Computed values

Formula & Space group & Case & Theory & Remark & Result \\
\hline
monoclinic Nb$_{2}$SnBaO$_{8}$ & C2/m & (100) facet, 4.5-Å-thick slab & HSE06 & - & electron affinity 3.67 eV \\
hexagonal SnV$_{4}$C$_{2}$Se & P-6m2 & (11-20) facet, 6.2-Å-thick slab & r²SCAN & - & surface energy 1.92 J/m2 \\
trigonal ZnHg$_{3}$Cd$_{2}$Se$_{6}$ & P3m1 & neutral Se antisite on the Hg site (site 3 of 3), 36-site supercell & HSE06 & - & calculated largest eigenvalue gap in the neighborhood of the Fermi level 0.886 eV; calculated occupied-unoccupied gap 0.886 eV \\
orthorhombic Ni$_{3}$MnPd & Imm2 & - & PBEsol & - & magnetization M 1.08 μB/atom \\
Ta2WMoC4 & P3m1 & (11-20) surface, 4.4 Å film & SG4 & - & DOS near E$_{F}$ (about ±0.2 eV) 0.597 states/eV per atom \\
rhombohedral BiAg$_{3}$Ca$_{4}$ & R-3m & neutral Ca vacancy (next to 7 Ag, 1 Bi and 6 Ca), relative to the pure elements, supercell of 32 atoms & r²SCAN & doubtful: it includes the strain energy of another functional's geometry & formation enthalpy 1.64 eV \\
cubic PdBi$_{2}$ & Fm-3m & (110) facet, 14.3-Å-thick slab & LDA & doubtful & DOS near E$_{F}$ (about ±0.2 eV) 0.543 states/eV per atom \\
monoclinic Al$_{2}$Ga$_{2}$AsSb$_{3}$ & Cm & (010) facet, 6.4-Å-thick slab & PET-MAD-S 1.6 (machine-learned potential) & - & surface energy 0.65 J/m2 \\
trigonal Al$_{3}$CuY$_{2}$ & P3m1 & - & PBEsol & - & DOS near E$_{F}$ (about ±0.4 eV) 0.525 states/eV per atom \\
rhombohedral HfMgN$_{2}$ & R-3m & (10-10) facet, 5.5-Å-thick slab & HSE03 & - & valence band maximum below the vacuum level 4.19 eV \\
BaAu2GaGe & P4/nmm & - & r²SCAN & - & DOS near E$_{F}$ (about ±0.2 eV) 0.429 states/eV per atom \\
RbCo3O6 & - & (010) film, about 13 Å thick (on the ordered crystal's own axes), with Ir for the outermost Co & PBEsol & - & largest atomic spin magnetic moment 0.544 μ_B \\